bare monoclinic HfO2(001), etch step *HfCl + HCl(g) → *HfCl-Cl + H (on 1 O) (HCl splitting its H-Cl bond; once the site has reacted with 1 HCl), 1.06 nm² cell by transition-state theory on HSE06-D3(BJ)//r2SCAN+rVV10 (remark: not checked against measurements; the surface is metastable, as it has a lower form) => log10 of the rate in s⁻¹ at which a free site reacts over the barrier with the gas at 1 Torr, 250 °C 4.4, log10 of the rate in s⁻¹ at which a free site reacts over the barrier with the gas at 1 Torr, 600 °C 3.7, log10 k (k in s⁻¹) at 25 °C, starting from the adsorbed state 11.1, log10 k (k in s⁻¹) at 250 °C, starting from the adsorbed state 11.4, log10 k (k in s⁻¹) at 600 °C, starting from the adsorbed state 11.5
otherwise H-covered (000-1) surface of 4H-SiC, reaction C2H2(g) → C2H2* (addition to dangling bonds; one C atom bonds to each site) at two neighbouring top atoms (bare C and bare C), 0.98 nm² supercell by transition-state theory on r2SCAN+rVV10 (remark: this method missed its lab check on barriers; a spin crossing wasn't calculated; its electronic state is in doubt) => decadic logarithm of the rate per available site in 1/s, from the gas phase over the barrier, at 1 Torr and 1100 °C 3.9, decadic logarithm of the rate per available site in 1/s, from the gas phase over the barrier, at 1 Torr and 1350 °C 3.9, decadic logarithm of the rate per available site in 1/s, from the gas phase over the barrier, at 1 Torr and 1600 °C 4.0
low-cristobalite SiO2(101) carrying 4.9 single silanol (≡Si–OH) sites per nm², etch step (*NH)2(*O)SiF + H2O(g) → (*NH)2SiF(OH) + *OH (H2O breaking the Si-O back bond; NH in place of two of the site's O neighbours), cell area 1.63 nm² by transition-state theory on r2SCAN+rVV10 (remark: this method missed its lab check on barriers) => log base 10 of the number of barrier crossings per second per open site from the gas at 250 °C and 1 Torr -9.8, log base 10 of the number of barrier crossings per second per open site from the gas at 600 °C and 1 Torr -5.1, log₁₀ of the surface reaction rate constant k (s⁻¹) from the adsorbed state at 25 °C -19.0, log₁₀ of the surface reaction rate constant k (s⁻¹) from the adsorbed state at 250 °C -5.7, log₁₀ of the surface reaction rate constant k (s⁻¹) from the adsorbed state at 600 °C 1.3
Si0.5Ge0.5(100)-(2×1) with its dimer atoms each bearing one F, etch step (*Ge)2(*GeF)SiF + HF(g) → (*Ge)2SiF2 + *GeHF (HF breaking the Si-Ge dimer bond), Si site, starting bonds (Å): F 1.59, Ge 2.38, Ge 2.39, Ge 2.46, cell 1.22 nm² by transition-state theory on RPBE//r2SCAN+rVV10 (remark: r2SCAN+rVV10 missed its lab check on barriers; one random arrangement of the alloy) => log10 of the rate in s⁻¹ at which a free site reacts over the barrier with the gas at 1 Torr, 25 °C -17.9, log10 of the rate in s⁻¹ at which a free site reacts over the barrier with the gas at 1 Torr, 250 °C -8.9, log10 of the rate in s⁻¹ at which a free site reacts over the barrier with the gas at 1 Torr, 600 °C -4.0
Si(001)-(2×1):H surface, apart from the reacting sites, reaction Si3H8(g) → Si2H5* + SiH3* (dissociative adsorption) at neighbouring atoms of two dimers in one row (bare Si and bare Si), 2.36 nm² supercell by transition-state theory on HSE06-D3(BJ)//r2SCAN+rVV10 (remark: r2SCAN+rVV10 missed its lab check on barriers) => decadic logarithm of the rate per available site in 1/s, from the gas phase over the barrier, at 1 Torr and 400 °C 3.7, decadic logarithm of the rate per available site in 1/s, from the gas phase over the barrier, at 1 Torr and 600 °C 3.1, decadic logarithm of the rate per available site in 1/s, from the gas phase over the barrier, at 1 Torr and 800 °C 2.7, decadic logarithm of the rate per available site in 1/s, from the gas phase over the barrier, at 1 Torr and 1000 °C 2.5, log10 k (s⁻¹) for barrier crossing from the adsorbed state, 400 °C 9.8, log10 k (s⁻¹) for barrier crossing from the adsorbed state, 600 °C 10.3
AlN(0001) with co-adsorbed H on surrounding sites, reaction GaH(g) + NH2* → NH(GaH2)* (insertion in a surface bond) at a surface Al atom, H-covered to 0.75 monolayer, next to an H-covered Al, 1.00 nm² periodic surface cell by transition-state theory on rev-vdW-DF2//r2SCAN+rVV10 (remark: not checked against measurements; a lower path may exist; the surface rearranged as it relaxed) => decadic logarithm of the rate per available site in 1/s, from the gas phase over the barrier, at 1 Torr and 1100 °C 1.6, decadic logarithm of the rate per available site in 1/s, from the gas phase over the barrier, at 1 Torr and 1350 °C 1.9, decadic logarithm of the rate per available site in 1/s, from the gas phase over the barrier, at 1 Torr and 1600 °C 2.1, log10 k (s⁻¹) for barrier crossing from the adsorbed state, 1100 °C 3.9, log10 k (s⁻¹) for barrier crossing from the adsorbed state, 1350 °C 5.4, log10 k (s⁻¹) for barrier crossing from the adsorbed state, 1600 °C 6.5
H-terminated Ge(111) (one H per surface Ge atom), etch step (*Ge)3GeH + H2(g) → (*Ge)2GeH2 + *GeH (H2 breaking the Ge-Ge back bond), cell area 1.25 nm² by transition-state theory on r2SCAN+rVV10 (remark: this method missed its lab check on barriers) => log base 10 of the number of barrier crossings per second per open site from the gas at 25 °C and 1 Torr -41.9, log base 10 of the number of barrier crossings per second per open site from the gas at 250 °C and 1 Torr -21.9, log base 10 of the number of barrier crossings per second per open site from the gas at 600 °C and 1 Torr -11.3
β-Si3N4(0001) surface with 6.0 NH2 groups and 6.0 NH groups per nm², etch step (*N)2(*NH)SiF + H2O(g) → (*N)2SiF(OH)···*NH2 (H2O adding across the Si-N back bond (to *NH); biaxially strained by +4%), cell area 1.62 nm² by transition-state theory on HSE06-D3(BJ)//r2SCAN+rVV10 (remark: r2SCAN+rVV10 missed its lab check on barriers) => log base 10 of the number of barrier crossings per second per open site from the gas at 25 °C and 1 Torr -17.4, log base 10 of the number of barrier crossings per second per open site from the gas at 250 °C and 1 Torr -9.3, log base 10 of the number of barrier crossings per second per open site from the gas at 600 °C and 1 Torr -4.9, log₁₀ of the surface reaction rate constant k (s⁻¹) from the adsorbed state at 25 °C -14.1, log₁₀ of the surface reaction rate constant k (s⁻¹) from the adsorbed state at 250 °C -3.6, log₁₀ of the surface reaction rate constant k (s⁻¹) from the adsorbed state at 600 °C 2.0
fluorinated rutile SnO2(110), with 9.3 F per nm², ligand transfer F* + SiCl4 → Cl* + SiFCl3, which hands Cl to a top Sn atom (originally bonded to 5 O and 1 F), 1.29 nm² cell by transition-state theory on rev-vdW-DF2//r2SCAN+rVV10 (remark: r2SCAN+rVV10 missed its lab check on barriers; sensitive to the slab's thickness) => log10 of the rate in s⁻¹ at which a free site reacts over the barrier with the gas at 1 Torr, 150 °C -9.2, log10 of the rate in s⁻¹ at which a free site reacts over the barrier with the gas at 1 Torr, 250 °C -7.3, log10 of the rate in s⁻¹ at which a free site reacts over the barrier with the gas at 1 Torr, 350 °C -6.0, log10 k (k in s⁻¹) at 150 °C, starting from the adsorbed state -1.7, log10 k (k in s⁻¹) at 250 °C, starting from the adsorbed state 0.8, log10 k (k in s⁻¹) at 350 °C, starting from the adsorbed state 2.5
clean In2O3(111) slab with the bixbyite structure, ligand transfer O* + CCl4 → O-CCl3* + Cl*, which hands Cl to a top In atom (originally bonded to 5 O), 1.78 nm² supercell by transition-state theory on r2SCAN+rVV10 (remark: not checked against measurements; a lower path may exist; the ligand ends on another atom) => log10 of the rate in s⁻¹ at which a free site reacts over the barrier with the gas at 1 Torr, 150 °C 4.3, log10 of the rate in s⁻¹ at which a free site reacts over the barrier with the gas at 1 Torr, 250 °C 3.9, log10 of the rate in s⁻¹ at which a free site reacts over the barrier with the gas at 1 Torr, 350 °C 3.7, log10 k (k in s⁻¹) at 150 °C, starting from the adsorbed state 5.5, log10 k (k in s⁻¹) at 250 °C, starting from the adsorbed state 7.0, log10 k (k in s⁻¹) at 350 °C, starting from the adsorbed state 8.0
clean (001)-oriented Si0.75Ge0.25 surface with a 2×1 surface unit cell, reaction GeH4(g) → GeH3* + H* (dissociative adsorption) at the two atoms of one dimer (bare Si and bare Si), 2.41 nm² supercell by transition-state theory on RPBE//r2SCAN+rVV10 (remark: r2SCAN+rVV10 missed its lab check on barriers; one random arrangement of the alloy) => decadic logarithm of the rate per available site in 1/s, from the gas phase over the barrier, at 1 Torr and 400 °C -0.3, decadic logarithm of the rate per available site in 1/s, from the gas phase over the barrier, at 1 Torr and 600 °C 0.5, decadic logarithm of the rate per available site in 1/s, from the gas phase over the barrier, at 1 Torr and 800 °C 1.0, decadic logarithm of the rate per available site in 1/s, from the gas phase over the barrier, at 1 Torr and 1000 °C 1.4
GaN(10-10), with one NH2 on each top Ga and one H on each top N, reaction N-GaMe2* + NH3 → N-GaMe(NH2)* + CH4 (co-reactant's ligand exchange; following N-H* + GaMe3 → N-GaMe2* + CH4; the grafted Ga is bonded to one N and one NH2 of the surface), 0.99 nm² cell by transition-state theory on HSE06-D3(BJ)//r2SCAN+rVV10 (remark: r2SCAN+rVV10 missed its lab check on barriers) => decadic logarithm of the rate per available site in 1/s, from the gas phase over the barrier, at 1 Torr and 100 °C -18.1, decadic logarithm of the rate per available site in 1/s, from the gas phase over the barrier, at 1 Torr and 200 °C -13.5, decadic logarithm of the rate per available site in 1/s, from the gas phase over the barrier, at 1 Torr and 300 °C -10.5, decadic logarithm of the rate per available site in 1/s, from the gas phase over the barrier, at 1 Torr and 400 °C -8.3, log10 k (s⁻¹) for barrier crossing from the adsorbed state, 100 °C -13.8, log10 k (s⁻¹) for barrier crossing from the adsorbed state, 200 °C -8.0
fluorinated wz-ZnO(10-10), 11.9 F nm⁻², ligand transfer F* + BBr3 → Br* + BFBr2, which hands Br to a top Zn atom (originally bonded to 4 F and 1 O), 1.34 nm² supercell by transition-state theory on ωB97M-V//r2SCAN+rVV10 (remark: r2SCAN+rVV10 missed its lab check on barriers; a barrierless path may exist; a higher saddle may lie on the way; much of the barrier may be the way back from a partly reacted state; the barrier may be largely the molecule's release from another site; the surface is metastable, as it has a lower form) => log10 of the rate in s⁻¹ at which a free site reacts over the barrier with the gas at 1 Torr, 350 °C 4.3, log10 k (k in s⁻¹) at 150 °C, starting from the adsorbed state 7.2, log10 k (k in s⁻¹) at 250 °C, starting from the adsorbed state 8.5, log10 k (k in s⁻¹) at 350 °C, starting from the adsorbed state 9.3
ZrO2(-111) (monoclinic, fluorinated surface, 18.0 F/nm²), ligand transfer F* + GeCl4 → Cl* + GeFCl3, which hands Cl to a top Zr atom (originally bonded to 5 F and 3 O), 1.33 nm² supercell by transition-state theory on ωB97M-V//r2SCAN+rVV10 (remark: r2SCAN+rVV10 missed its lab check on barriers; a higher saddle may lie on the way; the products lie above the transition state; the starting site has a lower form; the surface is metastable, as it has a lower form) => log10 of the rate in s⁻¹ at which a free site reacts over the barrier with the gas at 1 Torr, 150 °C -3.5, log10 of the rate in s⁻¹ at which a free site reacts over the barrier with the gas at 1 Torr, 250 °C -2.7, log10 of the rate in s⁻¹ at which a free site reacts over the barrier with the gas at 1 Torr, 350 °C -2.2, log10 k (k in s⁻¹) at 150 °C, starting from the adsorbed state 2.0, log10 k (k in s⁻¹) at 250 °C, starting from the adsorbed state 3.8, log10 k (k in s⁻¹) at 350 °C, starting from the adsorbed state 5.0
pristine Si–Co–Si-terminated (111) surface of CoSi2, etch step HF(g) → F (on 1 Si) + H (on 1 Co and 1 Si) (HF breaking its H-F bond), 1.10 nm² supercell by transition-state theory on r2SCAN+rVV10 (remark: not checked against measurements) => log10 of the rate in s⁻¹ at which a free site reacts over the barrier with the gas at 1 Torr, 25 °C 4.3, log10 of the rate in s⁻¹ at which a free site reacts over the barrier with the gas at 1 Torr, 250 °C 3.7, log10 of the rate in s⁻¹ at which a free site reacts over the barrier with the gas at 1 Torr, 600 °C 3.6, log10 k (k in s⁻¹) at 25 °C, starting from the adsorbed state 9.4, log10 k (k in s⁻¹) at 250 °C, starting from the adsorbed state 10.3